DFT results

Calculations on Fd-3m LaRh2(111) on C2/c SnNb2O6(100) with r²SCAN+rVV10 yield a d_min (film–substrate) of 2.34 Å and an interfacial dipole energy of -1.35 eV.